First-principles data

Calculations on Sr3La3Bi2Se4 (space group P-3m1, no. 164) with Meep, on r2SCAN yield an extinction ratio of the wire-grid polariser at a wavelength of 248 nm of 35.1 dB and a 248 nm transmittance as a wire-grid polarizer of 44 %.

Calculations on ZnNiPdO4 (space group P4_122, no. 91) (gap: HSE06, wavelength: 248, period: 100, width: 30, height: 150) with Meep, on r2SCAN+U with the gap of HSE06 yield an extinction ratio of the wire-grid polariser at a wavelength of 248 nm of 32.0 dB and a 248 nm transmittance as a wire-grid polarizer of 45 %.

With Meep, on r2SCAN+rVV10 with the gap of HSE06, we obtain for Bi3SbS6 (space group Pc, no. 7) an extinction ratio of the wire-grid polariser at a wavelength of 248 nm of 32.0 dB and a 248 nm transmittance as a wire-grid polarizer of 44 %.

Calculations on NaLa2BiTeSe (space group P-3m1, no. 164) with Meep, on r2SCAN with the gap of HSE06 yield an extinction ratio of the wire-grid polariser at a wavelength of 248 nm of 42.6 dB and a 248 nm transmittance as a wire-grid polarizer of 42 %.

With Meep, on r2SCAN with the gap of G0W0 from r2SCAN, we obtain for Hg2ZnTe3 (space group Imm2, no. 44) (gap: G0W0, wavelength: 248, period: 100, width: 30, height: 150) an extinction ratio of the wire-grid polariser at a wavelength of 248 nm of 39.7 dB and a 248 nm transmittance as a wire-grid polarizer of 43 %.

With Meep, on r2SCAN with the gap of HSE06, we obtain for SrPbMgMoO6 (space group I-4, no. 82) an extinction ratio of the wire-grid polariser at a wavelength of 248 nm of 25.4 dB and a 248 nm transmittance as a wire-grid polarizer of 44 %.

With Meep, on r2SCAN with the gap of G0W0 from r2SCAN, we obtain for Bi2Ti2O7 (space group I-42d, no. 122) (gap: G0W0, wavelength: 248, period: 100, width: 30, height: 150) an extinction ratio of the wire-grid polariser at a wavelength of 248 nm of 42.8 dB and a 248 nm transmittance as a wire-grid polarizer of 31 %.

With Meep, on r2SCAN+U with the gap of HSE06, we obtain for CaCu3Ti4O12 (space group Im-3, no. 204) an extinction ratio of the wire-grid polariser at a wavelength of 248 nm of 31.8 dB and a 248 nm transmittance as a wire-grid polarizer of 43 %.

Calculations on Ti2WO6 (space group Cm) (gap: HSE06, wavelength: 248, period: 100, width: 30, height: 150) with Meep, on r2SCAN+U with the gap of HSE06 yield an extinction ratio of the wire-grid polariser at a wavelength of 248 nm of 29.9 dB and a 248 nm transmittance as a wire-grid polarizer of 45 %.

With Meep, on r2SCAN+rVV10, we obtain for AgBi8Cu7O8Se2S6 (space group Pm) (gap: own, wavelength: 248, period: 100, width: 30, height: 150) an extinction ratio of the wire-grid polariser at a wavelength of 248 nm of 52.1 dB and a 248 nm transmittance as a wire-grid polarizer of 40 %.

Calculations on Cu2Pt3O8 (space group C2/m, no. 12) with Meep, on r2SCAN+U with the gap of HSE06 yield an extinction ratio of the wire-grid polariser at a wavelength of 248 nm of 24.7 dB and a 248 nm transmittance as a wire-grid polarizer of 47 %.

Calculations on Cu4Co3AlO8 (space group P6_3/mmc, no. 194) with Meep, on r2SCAN+U with the gap of HSE06 yield an extinction ratio of the wire-grid polariser at a wavelength of 248 nm of 52.9 dB and a 248 nm transmittance as a wire-grid polarizer of 40 %.